First-principles data

Formula & Space group & Functional & Formation enthalpy [eV per atom] \\
\hline
As$_2$HLiO$_6$ & No. 155 & PBE+D3(BJ) & -1.1 \\